Simulation summary

When an O vacancy near the interface of amorphous La2O3 on amorphous SiO2 (0.5 Å into the amorphous La2O3 from interface 1) is calculated with TASK (remark: one site in one model; a nearby site is lower; a lower state of another sort isn't counted; includes a wider rearrangement of the stack; a lower structure may be missing; the same calculation in HSE06 missed its lab check), the +2/0 CTL referenced to the VBM of amorphous La<sub>2</sub>O<sub>3</sub> is 2.87 eV.